Crystal, Theory, Remark, Valence offset (film less substrate) [eV], Conduction offset (film less substrate) [eV]
MgF2(110)/InGaSb2(100) [zincblende (110)] interface, r²SCAN+rVV10 with HSE06 band edges, -, -6.76, 2.76
monoclinic Al2O3(100)/CuBS2(110) interface, r²SCAN+rVV10 with HSE06 band edges, -, -1.64, 2.26
Fm-3m LiF(100) on C2/m Al2O3(100), r²SCAN+rVV10 with HSE06 band edges, -, -2.77, 2.44
BaO2(001)/tetragonal BaTiO3(210) interface, r²SCAN+rVV10 with HSE06 band edges, -, 0.142, 0.714
AlP(110)/hexagonal GaN(11-20) interface, r²SCAN+rVV10 with HSE06 band edges, -, 1.00, 0.0688
Fm-3m ZrO2(111) on P63mc CdSe(10-10), r²SCAN+rVV10 with HSE06 band edges, -, -2.09, 1.45
NaCl(100)/hexagonal MoS2(0001) interface, r²SCAN+rVV10 with HSE06 band edges, -, -1.76, 3.48
Ca2Al2O5(010)/trigonal SiO2(10-10) interface, r²SCAN+rVV10 with HSE06 band edges, -, 2.24, -0.338
CuGaTe2(110)/rhombohedral GeTe(11-20) interface, r²SCAN+rVV10 with HSE06 band edges, -, -0.284, 0.211
LiBr(100)/CaP(10-10) interface, r²SCAN+rVV10 with HSE06 band edges, -, -3.71, 1.39
NaMgF3(001)/LiTaO3(11-20) interface, r²SCAN+rVV10 with HSE06 band edges, -, -2.47, 1.89
CsCl(110)/CuInSe2(110) interface, r²SCAN+rVV10 with HSE06 band edges, -, -3.30, 2.55
hexagonal MoS2(0001)/LaGaO3(110) interface, r²SCAN+rVV10 with HSE06 band edges, -, 1.40, -2.66
Pm-3m BaZrO3(100) on P63/mmc WSe2(0001), r²SCAN+rVV10 with HSE06 band edges, -, -1.14, 2.12
Fdd2 PdF4(010) on P63mc ZnO(10-10), r²SCAN+rVV10 with HSE06 band edges, -, -0.815, -0.381
Cu3VSe4(110)/LaFeO3(100) interface, r²SCAN+rVV10 with HSE06 band edges, -, 1.36, -0.599
KMgF3(110)/AgAlS2(101) interface, r²SCAN+rVV10 with HSE06 band edges, -, -5.07, 1.54
NdAlO3(11-20)/YFeO3(100) interface, r²SCAN+rVV10 with HSE06 band edges, 4f levels left out, -0.569, 1.48
Pm-3m SrZrO3(100) on Fd-3m C(100), r²SCAN+rVV10 with HSE06 band edges, -, -0.407, -0.863
hexagonal BN(0001)/Ho2O2Se(0001) interface, r²SCAN+rVV10 with HSE06 band edges, 4f levels left out, -1.92, 0.632
"Cs2PbCl6(100)/Cs2SnCl6(100) interface, coincidence cell 3", r²SCAN+rVV10 with HSE06 band edges, -, -0.0972, -1.59
CaSe(100)/Y2O3(110) interface, r²SCAN+rVV10 with HSE06 band edges, -, 2.46, -0.375
P21/c Ca3WO6(010) on I-42d CuInS2(110), r²SCAN+rVV10 with HSE06 band edges, -, -2.49, 0.937
Fm-3m MgO(100) on P-4m2 InGaP2(100) [zincblende (110)], r²SCAN+rVV10 with HSE06 band edges, -, -1.96, 2.96
MgF2(110)/K2PdCl6(111) interface, r²SCAN+rVV10 with HSE06 band edges, -, -3.03, 4.46
Immm CsO(013) on Fm-3m RbH(100), r²SCAN+rVV10 with HSE06 band edges, -, 2.30, 1.63
BaTe(100)/SnO(001) interface, r²SCAN+rVV10 with HSE06 band edges, -, -0.139, 1.66
BaSnO3(110)/BeSe(110) interface, r²SCAN+rVV10 with HSE06 band edges, -, -2.37, -3.13
F-43m BeS(110) on P21 Te2O5(001), r²SCAN+rVV10 with HSE06 band edges, -, 1.88, 2.62
CrN(100)/cubic SrZrO3(100) interface, r²SCAN+rVV10 with HSE06 band edges, -, 2.46, -0.775
R-3m Al4C3(0001) on Fm-3m GeTe(100), r²SCAN+rVV10 with HSE06 band edges, -, -0.929, 0.933
BaF2(111)/GeSe(001) interface, r²SCAN+rVV10 with HSE06 band edges, -, -4.24, 3.27